{"compound": "aqueous cleavage of the Si-Ge bond of Si(OH)2-Ge on an edge of a ten-atom cage cut from silicon and capped with H, as on a (100) face, with Si elsewhere (a cluster model of SiGe) by water", "system": "3 additional explicit water molecules, pure water, associative mechanism", "method": "ωB97M-V/SMD//B3LYP-D4", "remark": "this method missed its lab check; ωB97M-V's barriers for Ge and SiGe are far above those from measured etch rates", "free energy of activation ΔG_act (25 °C, max. rise from reactants or any prior minimum) [kJ mol⁻¹]": 48.7, "per-bond log10 TST rate (rate in s⁻¹) in water alone at T = 25 °C": 4.3}
{"compound": "amorphous In-Ga-Zn oxide (In:Ga:Zn = 1:3:2)", "system": "O atom (bonded to 2 Ga and 2 Zn; 3.00 Å from the defect) at an O vacancy holding one H (charge +1; as H on metal; the missing O was bonded to 2 Ga and 1 Zn; nearest metals Ga at 1.8 Å, Zn at 2.0 Å, Ga at 2.8 Å, Zn at 3.3 Å and Ga at 3.5 Å)", "method": "HSE06 on r²SCAN geometries", "remark": "such values missed their lab check; a learned potential made the glass; includes a lasting rearrangement of the glass", "C_Q(¹⁷O) [MHz]": 2.86}
{"compound": "cuprite Cu₂O", "system": "Cl(O)–V(Cu) complex, most favourable atomic arrangement for each defect charge", "method": "DD-r²SCAN", "remark": "the supercell may bias an open shell's anisotropy; not checked against measurements", "biaxial strain coefficient of the defect formation energy ((001) plane, tensile positive), lowest value over all orientations, charge state -1, Fermi energy at the valence-band edge [meV/%]": 11, "upper bound over defect orientations of the formation energy change per unit tensile biaxial strain in the (001) plane, charge -1, Fermi level at VBM [meV/%]": 16, "minimum ∂E_form/∂ε over orientations, uniaxial tension along [110] with lateral relaxation, charge state -1, Fermi level at Ev [meV/%]": -10, "max. dE_f/dε over orientations (uniaxial stress ∥ [110], tensile ε > 0, q = -1, EF = E_VBM) [meV/%]": 16}
{"compound": "α-cristobalite SiO₂(101) with 4.9 ≡Si-OH per nm² (one OH per surface Si bearing it)", "system": "etch step (*O)3Si(OH) + HF(g) + H2O(g) → (*O)3SiF + H2O(g) + H2O(g) (HF replacing OH, with H2O as the proton's relay), in-plane supercell area: 1.63 nm2", "method": "HSE06-D3(BJ)//r²SCAN+rVV10", "remark": "r2SCAN+rVV10 missed its lab check on barriers; a lower path may exist", "activation energy Ea, referenced to the adsorbed state [eV]": 1.20, "energy of the TS referenced to the separated reactants [eV]": -0.18, "reverse activation energy from the adsorbed products [eV]": 1.24, "effective barrier including desorption, defined as the largest rise from any state to a later state [eV]": 1.20}
{"compound": "gaseous ZrMeCl2", "system": "name: dichloro(methyl)zirconium", "method": "G0W0@ωB97X-D3(BJ)//ωB97X-D3(BJ)", "remark": "not checked against measurements", "binding energy of occupied level 1, counted from the highest, with levels of like energy grouped [eV]": 7.7, "binding energy of occupied level 2, counted from the highest, with levels of like energy grouped [eV]": 10.3, "binding energy of occupied level 3, counted from the highest, with levels of like energy grouped [eV]": 12.0, "binding energy of occupied level 4, counted from the highest, with levels of like energy grouped [eV]": 12.2, "binding energy of occupied level 5, counted from the highest, with levels of like energy grouped [eV]": 12.6, "binding energy of occupied level 6, counted from the highest, with levels of like energy grouped [eV]": 13.3}
{"compound": "amorphous In-Ga-Zn-O (In:Ga:Zn = 2:3:1)", "system": "In atom (with a share of the trapped electrons; neighbours O at 2.12, 2.25, 2.26 and 2.37 Å; nearest metal Ga at 2.51 Å; 3.59 Å from the defect) at interstitial H (charge -1; as a hydroxyl; nearest metals Zn at 2.3 Å, Zn at 2.4 Å, In at 2.6 Å, Ga at 2.6 Å and Ga at 2.7 Å)", "method": "r²SCAN", "remark": "not checked against measurements; a learned potential made the glass; metals trap two of the electrons, and in HSE06 such forms are almost never as stable as charge +1; includes a lasting rearrangement of the glass; without the cell's charged background, about 0.2 eV higher per unit of positive charge; with the core hole its sign may differ", "In 1s binding energy shift in the initial-state approximation, relative to the In mean in the pristine film [eV]": 0.09, "defect-induced initial-state shift in the In 1s binding energy of the same atom [eV]": 0.39}
{"compound": "an extra Ag atom in amorphous TiO2", "system": "charge +1, mean over cells", "method": "r²SCAN", "remark": "not checked against measurements; a learned potential made the glass; a lower path may be missing", "ΔE‡ for 10 Å migration from the lowest-energy site [eV]": 1.70}
{"compound": "otherwise hydrogen-covered silicon (110) surface", "system": "reaction SiH3Cl(g) → SiH2Cl* + H* (dissociative adsorption) at two top atoms that face each other across a trough (bare Si and bare Si), 1.25 nm² simulation cell", "method": "transition-state theory on rev-vdW-DF2//r²SCAN+rVV10", "remark": "r2SCAN+rVV10 missed its lab check on barriers", "base-10 logarithm of the per-site rate (s⁻¹, per free site) of barrier crossing from the gas at 1 Torr and 400 °C": 3.6, "base-10 logarithm of the per-site rate (s⁻¹, per free site) of barrier crossing from the gas at 1 Torr and 600 °C": 3.4, "base-10 logarithm of the per-site rate (s⁻¹, per free site) of barrier crossing from the gas at 1 Torr and 800 °C": 3.3, "base-10 logarithm of the per-site rate (s⁻¹, per free site) of barrier crossing from the gas at 1 Torr and 1000 °C": 3.3}